[HSE06 on r²SCAN+rVV10 geometries] HfO2 (polar orthorhombic, Pca2_1) co-doped with La on 12.5% and Ge on 6.25% of cation sites, with charge-compensating vacancies on 3.12% of the O sublattice, stress-free, one quasi-random Hf26La4Ge2O62 cell (remark: not checked against measurements; the polar phase is strongly distorted): calculated VBM–CBM gap (counting any defect levels) = 5.41 eV
[r²SCAN on r²SCAN+rVV10 geometries] Pca2_1 Hf0.5Zr0.5O2 (001) slab in vacuum (6 cation layers), polar axis c, Hf and Zr in alternate planes, with 1 × (3 O replaced by 2 N) on each face per 26 Å² cell, faces named by its polarization as cut (remark: not checked against measurements; the film left that phase as it relaxed, and what it became depends on the search): excess energy normalised to surface area, averaged over both sides, taking the crystal and free NH3 and H2O at 0 K as zero = 5.023 J/m^2, energy with respect to the bulk monoclinic (P21/c) phase and isolated NH3 and H2O molecules at 0 K = 1437.2 meV per cation, ΔE_vac (P+ surface minus P− surface) = 0.22 eV
[unimolecular rate theory on PBE0-D3(BJ)] gaseous Ru(C6H6)(chd), 10 Pa in 100 Pa of N2, chd: 1,3-cyclohexadiene (remark: the same calculation in ωB97M-V missed its lab check on main-group rates; faster routes may be missing): log₁₀ k_uni,tot (s⁻¹), upper bound for one-step decomposition at T = 100 °C = -22.9, log₁₀ k_uni,tot (s⁻¹), upper bound for one-step decomposition at T = 200 °C = -14.0, log₁₀ k_uni,tot (s⁻¹), upper bound for one-step decomposition at T = 300 °C = -8.3, log₁₀ k_uni,tot (s⁻¹), upper bound for one-step decomposition at T = 400 °C = -4.3, lower bound on decomposition temperature T_dec, defined by a total one-step unimolecular rate of 0.01 s⁻¹ = 475 °C
[transition-state theory on r²SCAN+rVV10] Si(100)-(2×1):H with one H per dimer atom, reaction Si-H* + Mo(C6H6)2 → Si-Mo(C6H6)(C6H6·H)*, 1.18 nm² cell, gas at 10 Pa (remark: this method missed its lab check on sticking probabilities; a lower path may exist; a structure isn't fully relaxed; with estimated vibrations): lg(r_net / s⁻¹) per site, competing pathways excluded, T = 150 °C = -18.4, lg(r_net / s⁻¹) per site, competing pathways excluded, T = 250 °C = -14.7, lg(r_net / s⁻¹) per site, competing pathways excluded, T = 350 °C = -12.2, lg(r_net / s⁻¹) per site, competing pathways excluded, T = 450 °C = -10.5
[transition-state theory on r²SCAN+rVV10] amorphous MoO3 with 4.1 OH per nm² (a model of molybdenum's native oxide), reaction O-H* + Mo(cht)(CO)3 → O-Mo(CO)3(cht·H)* (Mo(cht)(CO)3 = tricarbonyl(cycloheptatriene)molybdenum), 1.46 nm² cell, gas at 10 Pa (remark: this method missed its lab check on sticking probabilities; an electron probably moves on adsorption; its electronic state is in doubt; one patch of a glass that a learned potential made; with estimated vibrations): lg(r_net / s⁻¹) per site, competing pathways excluded, T = 150 °C = -13.9, lg(r_net / s⁻¹) per site, competing pathways excluded, T = 250 °C = -11.7, lg(r_net / s⁻¹) per site, competing pathways excluded, T = 350 °C = -10.2, lg(r_net / s⁻¹) per site, competing pathways excluded, T = 450 °C = -9.1
[RPBE] a Si dangling bond (backed by three Si) near the interface of Al2O3 on Si(001), 0.9 Å into the Si from interface 1, the upper (001) face of Si against Al2O3, total charge 0, reaction: Si-H + HF → Si-F + H2 (remark: one path at one site in one model; the bonds that change differ from those named; not checked against measurements): Ea,fwd = 1.63 eV, energy of the transition state relative to the final state = 1.59 eV, reaction energy (negative = exothermic) = 0.04 eV
[LDA on r²SCAN geometries] BN (boron nitride) (P63mc), I1 stacking fault on (0001) (remark: not checked against measurements): fault energy per unit area = -123 mJ/m²
[ωB97M-V//ωB97X-D3(BJ)] gaseous Ir(OMe)3, name: trimethoxoiridium: proportion of Ir 5d character in the vertically ionised molecular orbital = 68 %, proportion of Ir 6s character in the vertically ionised molecular orbital = 23 %, proportion of O 2p character in the vertically ionised molecular orbital = 5 %, r_rms (ionized orbital, vertical ionization) = 1.4 Å
[harmonic transition-state theory on RPBE//rev-vdW-DF2] the reaction Ti(CH3CH(CH3)OH)(NH2)* → Ti(NH2)* + CH3CH(CH3)OH* on N/Ti-terminated TiN(100) (remark: only an estimate, as no saddle converged; a reactant or product has no intact minimum): log10 kb (s⁻¹ per site, unit coverages) at 300 °C = 10.7
[ωB97M-V//ωB97X-D3(BJ)] gas-phase ion-pair formation e⁻ + SiCl2(py) → SiCl2⁻ + pyridine⁺ + e⁻, py: pyridine (remark: not checked against measurements): thermochemical threshold at 0 K = 9.04 eV
[r2SCAN meta-GGA] F on O's site in amorphous In-Ga oxide (In:Ga = 1:1), at an O site originally bonded to Ga at 1.82 Å, Ga at 2.01 Å, In at 2.16 Å, In at 2.20 Å, Fermi level at the conduction band minimum, against ½F2 and ½O2 (remark: a learned potential made the glass; not checked against measurements; one site in one model; in a larger cell the conduction band may take its electrons): charged-state formation energy (q = -1) = 1.08 eV
[HSE06+rVV10 on r²SCAN+rVV10 geometries] Ru single atom on free-standing 1L h-BN with a four-atom vacancy cluster (one N plus three neighbours) whose 6 rim atoms are substituted by O (remark: the same calculation in r2SCAN+rVV10 missed its lab check): binding energy at the most stable site, relative to the free atom (positive = bound) = 0.61 eV, relative energy of the deepest site (zero: adatom on pristine sheet) = 0.19 eV
[TASK] O vacancy near the amorphous SiO2/amorphous InGaZnO4 interface, 1.3 Å into the amorphous InGaZnO4 from interface 1, at a site bonded to 1 Ga + 2 In (remark: one site in one model; shallow levels aren't counted; a lower structure may be missing): preferred charge state for a Fermi level at the valence band top of amorphous InGaZnO4 = 2 e, thermodynamically stable charge state for EF at the a-InGaZnO4 CBM = 0.00 e
[LC-ωPBE-D3(BJ)/SMD//B3LYP-D4] the aqueous cleavage of the Si-Cl bond of SiCl2(OH)-Cl by HF2⁻, 3 further explicit waters, etchant at 1 mol/L, associative path (remark: this method missed its lab check): relative Gibbs energy of the pre-reactive complex (25 °C, separated reactants as zero) = 24.8 kJ/mol, Gibbs energy of activation for TS1 measured from the separated reactants (Si-F formation and H transfer, 25 °C) = 40.7 kJ/mol, ΔG(INT) vs. separated reactants (adduct, 25 °C) = -12.1 kJ/mol, Gibbs free energy of TS2 (Si–Cl bond cleavage) relative to the separated reactants at 25 °C = -3.6 kJ/mol, ΔGPC relative to isolated reactants (T = 25 °C) = -60.1 kJ/mol
[RPBE-D3//r²SCAN+rVV10] GaMe3 adsorbed on 4H-SiC(0001), with one H on each top Si atom, coverage 1.02 per nm², intact (remark: not checked against measurements): binding energy to the surface (negative if bound) = -0.37 eV
[r2SCAN meta-GGA] Si substituting for Ni at the coincidence interface of Si-terminated NiSi2(111) with Si-terminated 3C-SiC(111), one antisite atom per 1.13 nm², matched at 9:13 surface cells, rotated by 13.9°, SiC strained by 2.9% and 2.9% (remark: not checked against measurements; an idealized interface, with no sites tried inside the SiC; the conductor would break within itself first): free-surface segregation energy of an antisite atom in NiSi2, segregated to the NiSi2 fracture surface (negative if bound) = -0.95 eV
[rev-vdW-DF2//PBE0-D3(BJ)] gas-phase reaction AlH2(iPr-amd) → AlH2(CH3) + CH3CH(CH3)NCNCH(CH3)CH3, iPr-amd: N,N'-diisopropylacetamidinate (remark: not checked against measurements): reaction enthalpy at 298 K = 252.9 kJ/mol
[r²SCAN on r²SCAN+rVV10 geometries] amorphous SiO2 with 4.1 OH groups/nm², Al atom (in C6H20AlN3; bonded to 3 N, and to O of the surface) of reacted Al(NMe2)3 (turned into C6H20AlN3 (with H2 from the slab, on O)), coverage 0.69 per nm² (remark: one small patch, and a learned potential made the glass; the surface is metastable, as it has a lower form; other products may be lower): Bader effective charge of aluminum in the ground state = 2.43 e, QTAIM charge of Al in the presence of the core hole, including the hole's charge = 2.80 e, ΔN_Bader of the adsorbate (core-hole state minus ground state, overestimates charge transfer) = 0.16
[r²SCAN ΔSCF] hafnon (hafnium silicate), vacancy-vacancy pair (Vac_O–Vac_Hf), charge -2, atom: Hf with 7 O at 1.97 to 2.42 Å, 2.3 Å from the defect (remark: such values missed their lab check, which had only other elements; the frozen core may make Hf's shifts 10 to 20% too large): binding-energy shift of the Hf 4f photoemission peak from its position in the defect-free material = -0.42 eV, initial-state contribution to the Hf 4f core-level shift relative to the perfect crystal = -0.46 eV, final-state relaxation contribution to the Hf 4f BE shift from the perfect-lattice value = 0.04 eV
[GGA-PBEsol] t-phase ZrO2 (P42/nmc) with 6.25% Y (cation-site basis) and 1.56% compensating O vacancies (O-site basis), clamped to the polar phase's (001) plane at -3% biaxial strain, in its own lowest orientation, one quasi-random Zr30Y2O63 cell (remark: the same calculation in r2SCAN+rVV10 missed its lab check): mean static k value at fixed strain = 35.9, zero-frequency relative permittivity along the film normal at constant strain, with the tetrad axis parallel to the normal = 21.8, lowest principal low-frequency permittivity at constant strain, electronic plus ionic = 21.8, intermediate principal component of the static permittivity tensor (clamped) = 41.4, maximum principal value of the clamped static dielectric tensor (constant strain) = 44.5
[ωB97X-D3(BJ)] gaseous Ir(EtCp)2⁻, singlet, anion of: bis(ethylcyclopentadienyl)iridium: smallest iridium–carbon internuclear separation (central atom to ligand) = 1.990 Å, longest Ir–C distance from the central atom to a ligand = 3.002 Å, EtCp-Ir-EtCp angle = 165 degrees
[scalar-relativistic r²SCAN] isolated neutral F–W diatomic system, lowest electronic state found, the interaction energy over the bare nuclei's repulsion (remark: not checked against measurements): Coulomb screening function at an internuclear distance of 0.2 Å = 0.217, Coulomb screening function at an internuclear distance of 0.25 Å = 0.166, Coulomb screening function at an internuclear distance of 0.3 Å = 0.129, Coulomb screening function at an internuclear distance of 0.35 Å = 0.0996, Coulomb screening function at an internuclear distance of 0.4 Å = 0.0783, Coulomb screening function at an internuclear distance of 0.45 Å = 0.0625
[optB88-vdW//rev-vdW-DF2] SiHF3(ads) on PtSi(011) (b < a < c setting) with outermost Si layer (remark: the same calculation in rev-vdW-DF2 missed its lab check): ΔE_ads (negative for stable adsorption) = -0.30 eV, formation energy referenced to gas-phase HF, SiH4 and H2 = -4.36 eV
[scalar-relativistic r²SCAN] an isolated pair of neutral C and Tl atoms, lowest electronic state found, positive if the Tl end is positive: dipole moment function μ(R) at R = 0.5 Å = -0.72 D, dipole moment function μ(R) at R = 0.6 Å = -2.10 D, dipole moment function μ(R) at R = 0.7 Å = -1.51 D, dipole moment function μ(R) at R = 0.8 Å = -1.05 D, dipole moment function μ(R) at R = 0.9 Å = -0.46 D, dipole moment function μ(R) at R = 1 Å = 0.22 D